Task: estimate the optB86b-vdW result for neutral V(Ca) in Ca2PdZn3Al4 (P-4m2) (30-atom cell, from the pure elements) (remark: doubtful: it includes the strain energy of another functional's geometry).
Answer: E_f 3.22 eV

Task: estimate the r2SCAN+rVV10 result for neutral Ir(Cr) in CrIr3 (P63/mmc) (24-atom cell, Ir-rich) (remark: doubtful: it includes the strain energy of another functional's geometry).
Answer: E_f 0.27 eV

Task: estimate the DFT-HSE06 result for a neutral N vacancy (next to 2 Ti and 4 W) in TiW3N4 (Imm2) (32-atom cell, from the pure elements) (remark: doubtful: it includes the strain energy of another functional's geometry).
Answer: E_f 1.82 eV

Task: estimate the DFT-HSE06 result for neutral V(Pd) (site 2 of 3) in Sr2Pd4CuGe3 (P-4m2) (30-atom cell, from the pure elements) (remark: doubtful: it includes the strain energy of another functional's geometry).
Answer: E_f 1.80 eV

Q: What does OFR2 give for neutral V(Au) in ScNi4Au (F-43m) (24-atom cell, from the pure elements) (remark: doubtful: it includes the strain energy of another functional's geometry)?
A: The E_f is 2.24 eV.

Q: What does DFT-PBEsol give for neutral Si(i) in NpSi2 (C2/c) (24-atom cell, Si-rich)?
A: The E_f is 2.37 eV.

Task: estimate the DFT-PBEsol result for neutral V(Au) in Pd5AuIn4 (P4/mmm) (40-atom cell, from the pure elements).
Answer: E_f 1.10 eV

Q: What does DFT-PBEsol give for neutral V(Si) (6-fold site) in Ni3Si4 (P-1) (35-atom cell, Ni-rich)?
A: The E_f is 1.72 eV.

Task: estimate the PET-OMat-S (machine-learned potential) result for neutral V(Nb) (site 5 of 5) in TaNb7AsP7 (P2) (32-atom cell, from the pure elements).
Answer: E_f 3.85 eV

Q: What does PET-OMat-S (machine-learned potential) give for neutral V(S) (site 3 of 6) in CdZn7S6Te2 (P3m1) (48-atom cell, from the pure elements)?
A: The E_f is 3.29 eV.

Q: What does DFT-HSE06 give for neutral V(Se) in CsHSe (R3m) (36-atom cell, from the pure elements)?
A: The E_f is 2.34 eV.

Q: What does DFT-r2SCAN give for neutral V(Mo) (site 1 of 2) in La3MoO6 (R-3) (40-atom cell, from the pure elements) (remark: not the ground state; doubtful: two programs disagree under PBEsol)?
A: The E_f is 0.37 eV.

Task: estimate the MACE-MPA-0 (machine-learned potential) result for neutral V(S) (next to 1 Hf and 2 Re) in HfRe3S4Te4 (R3m) (24-atom cell, from the pure elements).
Answer: E_f 2.74 eV

Task: estimate the BEEF-vdW result for neutral Ti(Co) in Ti2CrCo (P4/mmm) (32-atom cell, from the pure elements) (remark: doubtful: it includes the strain energy of another functional's geometry).
Answer: E_f 1.52 eV

Q: What does PET-OMat-S (machine-learned potential) give for neutral Vac(V) (next to 4 Co and 4 V) in V5Co (Cmmm) (36-atom cell, Co-rich)?
A: The E_f is 2.19 eV.

Q: What does DFT-PBEsol give for a neutral Zr vacancy in ZrTiGeSi3 (C2221) (36-atom cell, from the pure elements)?
A: The E_f is 3.95 eV.

Task: estimate the MACE-MPA-0 (machine-learned potential) result for neutral Zn(Ni) (next to 10 Ni and 2 Zn) in Ni7Zn (Fm-3m) (32-atom cell, Ni-rich).
Answer: E_f 0.06 eV

Task: estimate the MACE-MPA-0 (machine-learned potential) result for a neutral Y vacancy in YSc4AlN6 (P3m1) (48-atom cell, from the pure elements).
Answer: E_f 6.28 eV

Q: What does optPBE-vdW give for neutral V(Ga) (8-fold site) in MnCo4Ga3 (Pmmm) (32-atom cell, from the pure elements) (remark: doubtful: it includes the strain energy of another functional's geometry)?
A: The E_f is 2.31 eV.

Task: estimate the DFT-HSE06 result for neutral V(Pd) (site 2 of 4) in Pd13Tl9 (P-3m1) (44-atom cell, Tl-rich) (remark: doubtful: it includes the strain energy of another functional's geometry).
Answer: E_f 0.53 eV

Task: estimate the DFT-r2SCAN result for a neutral S vacancy (site 1 of 6) in Hg4S3Se (P3m1) (48-atom cell, from the pure elements) (remark: doubtful: it includes the strain energy of another functional's geometry).
Answer: E_f 1.00 eV

Q: What does PET-OMat-S (machine-learned potential) give for neutral Al(Ni) (13-fold site) in RuPtNi2Al2 (P4mm) (24-atom cell, from the pure elements)?
A: The E_f is -0.41 eV.

Q: What does r2SCAN+D3(BJ)-ATM give for neutral Sb(i) in BaIrSbO6 (P312) (27-atom cell, from the pure elements) (remark: doubtful: it includes the strain energy of another functional's geometry)?
A: The E_f is -2.03 eV.

Q: What does DFT-HSE06 give for a neutral Cu-on-Pt antisite in PtPd4Cu3 (Pmma) (32-atom cell, from the pure elements) (remark: doubtful: it includes the strain energy of another functional's geometry)?
A: The E_f is -0.18 eV.

Task: estimate the DFT-r2SCAN result for neutral V(I) (site 1 of 2) in Sr4GeTeI2 (P2/m) (32-atom cell, from the pure elements).
Answer: E_f 3.89 eV

Q: What does DFT-r2SCAN give for neutral V(Al) in ZrGaAl2 (I4/mmm) (36-atom cell, from the pure elements)?
A: The E_f is 2.64 eV.

Q: What does revTPSS give for neutral Zn(i) in Zn3Al2Te6 (R3) (33-atom cell, from the pure elements) (remark: doubtful: it includes the strain energy of another functional's geometry)?
A: The E_f is 1.22 eV.

Task: estimate the WC result for a neutral Y vacancy in Y2Sc2In3N7 (C2/m) (42-atom cell, from the pure elements) (remark: doubtful: it includes the strain energy of another functional's geometry).
Answer: E_f 8.61 eV

Task: estimate the optB88-vdW result for neutral S(Cl) in AlSCl (P21/m) (48-atom cell, from the pure elements) (remark: doubtful: it includes the strain energy of another functional's geometry).
Answer: E_f 2.64 eV

Q: What does PET-OMAD-S (machine-learned potential) give for neutral Xe(i) in Pd5Al3 (P63/mcm) (32-atom cell, Al-rich)?
A: The E_f is 6.36 eV.

Q: What does r2SCAN+D3(BJ)-ATM give for neutral V(Cu) in CaCuO2 (Cmcm) (32-atom cell, from the pure elements) (remark: doubtful)?
A: The E_f is 1.07 eV.

Task: estimate the SOGGA result for a neutral Cu vacancy in ZrRh2Cu (Fm-3m) (32-atom cell, from the pure elements).
Answer: E_f 1.76 eV